{"compound": "PtS2", "space_group": "P-3m1", "system": "(0001) surface", "method": "r2SCAN+rVV10", "E_vac − E_VBM [eV]": 5.99}
{"compound": "Ca3GeCl3", "space_group": "Pm-3m", "method": "DFT (PBEsol)", "K_0 [GPa]": 37}
{"compound": "HfZrCu", "space_group": "I4mm, no. 107", "system": "(110) surface plane", "method": "DFT (r2SCAN)", "surface formation energy [J m⁻²]": 1.97}
{"compound": "CuAlF₅", "space_group": "C2/c, no. 15", "method": "r2SCAN+U", "net magnetization [μB per atom]": 0.00}
{"compound": "InN", "system": "(11-20) surface plane", "method": "DFT (r2SCAN)", "surface formation energy [J m⁻²]": 1.53}
{"compound": "PoTe", "space_group": "Fm-3m, no. 225", "method": "r2SCAN+rVV10", "plasma frequency for light polarized along a [eV]": 11.28, "Drude plasma frequency for E ∥ b [eV]": 11.28, "c-axis plasma energy ħω_p [eV]": 11.28, "largest principal value of the plasma frequency tensor [eV]": 11.28}
{"compound": "LaInTe", "space_group": "P4/nmm", "system": "(110) surface", "method": "r2SCAN+rVV10", "surface formation energy [J m⁻²]": 0.63}
{"compound": "Ca9Hg11O20", "space_group": "P-1", "system": "(110) surface", "method": "DFT (r2SCAN)", "remark": "may be polar", "surface formation energy [J m⁻²]": 0.65}